DFT-r2SCAN gives ZnZr2 (105) (space group I4/mmm) an electron work function of 3.78 eV.
the bands' velocities (r²SCAN, with PBEsol's spin-orbit correction) predicts that AlHf2Ge3 (space group Amm2) has an unscreened plasma frequency (r2SCAN, spin-orbit corrected where applicable) of 3.73 eV.
DFT-r2SCAN gives Zr5Si2Bi (space group I4/mcm) a theoretical density of 7.25 g/cm³, an E_hull (compound itself excluded from the hull) of -12 meV atom⁻¹, an atomisation energy per atom of 5.78 eV atom⁻¹ and a total DOS at the Fermi energy of 0.77 per eV per atom.
DFT-r2SCAN predicts that Cu3SiS4 (space group I-42m) has a r2SCAN electron-phonon resistivity at 300 K in the lowest-resistivity direction, including any SOC correction of 58.01 uOhm cm.
DFT-HSE06 predicts that CaMn2F6 (space group P42/mnm) (remark: with a line 94% as strong at 345 cm⁻¹) has a position of the strongest IR peak (HSE06) of 281 cm-1.
DFT-HSE06 predicts that AlGaCdS4 (space group I-4) has an atomic volume of 23.0 Å³/atom.
r²SCAN+U predicts that VY3O6 (space group R-3) (remark: the magnetic order is undecided) has a net magnetization of 0.20 μB/atom.
DFT-r2SCAN predicts that ZnPt3La4 (space group Pmm2) has a calculated bandgap of 0.00 eV.
DFT-r2SCAN gives MoTiAs2 (space group Pmc21) an elastic shear modulus of 86 GPa and a modulus of elasticity in tension of 215 GPa.
DFT-r2SCAN predicts that NbRuO4 (space group I41md) has a ΔH_f of -2.12 eV atom⁻¹.
DFT-r2SCAN predicts that ZnSnAsP (space group I212121) has an atomic volume of 23.9 Å³/atom.
DFT-r2SCAN predicts that FeRu2Si (space group Fm-3m) has a ΔH_f of -0.46 eV atom⁻¹.
perturbation theory (r²SCAN) predicts that ordered CdTe0.2S0.8 (space group I-4m2) has an ε_∞ (AMSET input) of 6.0.
DFT-HSE06 predicts that BaYCuS3 (space group Cmcm) has a calculated E_g^dir of 2.37 eV.
Boltzmann equation in r²SCAN+U predicts that PtCu2Y2Sr2BaO10 (space group Cm) (remark: without scattering by spins) has a κ_L,max/κ_L,min (r2SCAN+U, 300 K) of 1.49, a lowest directional κ_L at 300 K (r²SCAN+U) of 1.74 W/m-K and a r2SCAN+U BTE lattice thermal conductivity κ_lat at 300 K, averaged over x, y and z of 2.29 W/m-K.
DFT-HSE06 gives MoSc2O6 (space group P42/mnm) a calculated E_g^dir of 3.08 eV and a calculated band gap in the presence of spin-orbit coupling of 3.06 eV.
HSE06, with r²SCAN's spin-orbit correction predicts that Ag2CeBa2S5 (space group C2/m) has a calculated energy gap of the photodiode's absorbing layer of 1.28 eV.
Boltzmann equation in the hybrid HSE06 predicts that AlGa2AsSe3 (space group Cm) (temperature: 300) has an average lattice thermal conductivity at 300 K from the Boltzmann transport equation (HSE06) of 9.39 W/m-K, a lattice contribution to the thermal conductivity at 300 K, minimized over direction (Boltzmann equation, HSE06 hybrid functional) of 5.78 W/m-K, a HSE06 Boltzmann-transport lattice thermal conductivity anisotropy (highest/lowest direction) at 300 K of 2.45, a HSE06-BTE average phonon linewidth normalized by frequency at 300 K of 0.70 % and a proportion of lattice thermal conductivity due to interband phonon tunnelling at 300 K (Boltzmann transport, HSE06) of 0.00 %.
r²SCAN+rVV10 predicts that ordered Mg0.8Zn0.2Te (space group R3m) has a phonon thermal conductivity κ_ph in the direction where it is highest, from the Boltzmann equation with r2SCAN at 300 K of 9.09 W/m-K.
DFT-r2SCAN gives ZnTiHfN (001) (space group Cmcm) a surface formation energy of 1.88 J m⁻².
r²SCAN+rVV10 predicts that In2Rh2Th (130) (space group Cmc21) has a surface formation energy of 1.31 J m⁻².
DFT-r2SCAN gives the (10-10) surface of Cs3AuO (space group P63/mmc) a surface formation energy of 0.10 J m⁻².
DFT-r2SCAN predicts that Ni5Mn2Ge (space group P4/mmm) has a theoretical density of 8.52 g/cm³, an E_hull (compound itself excluded from the hull) of 49 meV atom⁻¹, an atomisation energy per atom of 4.42 eV atom⁻¹ and a total DOS at the Fermi energy of 0.61 per eV per atom.
r²SCAN+rVV10 gives K8As2Te (space group Immm) a ΔH_f of -0.67 eV atom⁻¹.